## GeO2 (germania) (Cc, no. 9)
r2SCAN results
remark: signs depend on the cell's orientation
SHG tensor component d11: 1.89 pm/V
SHG tensor component d13: -1.30 pm/V
SHG tensor component d12: -1.08 pm/V
SHG tensor component d32: -0.70 pm/V
SHG tensor component d31: 0.47 pm/V
SHG tensor component d33: 0.24 pm/V

## wurtzite aluminum antimonide
r2SCAN results
remark: signs depend on the cell's orientation
SHG tensor component d33: 72.5 pm/V
SHG tensor component d31: -22.5 pm/V

## SrLaAlO4 (SLAO) (I4mm, no. 107)
r2SCAN results
remark: signs depend on the cell's orientation
SHG tensor component d33: 3.39 pm/V
SHG tensor component d31: -2.29 pm/V

## AgAlP2Se6 (C2, no. 5)
r2SCAN results
remark: signs depend on the cell's orientation
SHG tensor component d16: -77.3 pm/V
SHG tensor component d22: 73.7 pm/V
SHG tensor component d23: -3.15 pm/V
SHG tensor component d14: -0.41 pm/V

## ZrTi2O6 (Cm)
r2SCAN results
remark: signs depend on the cell's orientation
SHG tensor component d11: -8.03 pm/V
SHG tensor component d32: -7.54 pm/V
SHG tensor component d33: -2.83 pm/V
SHG tensor component d12: -1.03 pm/V
SHG tensor component d13: 0.50 pm/V
SHG tensor component d31: -0.27 pm/V

## NaBrO3 (sodium bromate) (P2_13, no. 198)
r2SCAN results
remark: signs depend on the cell's orientation
SHG tensor component d14: 0.43 pm/V

## LaYO2Te (I4mm, no. 107)
r2SCAN results
remark: signs depend on the cell's orientation
SHG tensor component d33: -2.77 pm/V
SHG tensor component d31: 2.03 pm/V

## Ag2B2SeS3 (C2, no. 5)
r2SCAN results
remark: signs depend on the cell's orientation
SHG tensor component d23: 23.1 pm/V
SHG tensor component d16: -10.5 pm/V
SHG tensor component d14: 8.79 pm/V
SHG tensor component d22: 7.73 pm/V